Q: What does DFT (r2SCAN) give for Ti substituting for Al at the coincidence interface of NiAl(110) with N-terminated wurtzite AlN(000-1) (one solute atom per 0.93 nm², matched at 8:11 surface cells, rotated by 12.4°, AlN strained by 3.7% and -2.7%) (remark: not checked against measurements; an idealized interface, with no sites tried inside the AlN; the conductor would break within itself first; includes a transfer of charge that parted faces wouldn't have)?
A: The ΔE_seg (substitutional site in bulk NiAl → AlN fracture surface, < 0 if bound) is -3.56 eV.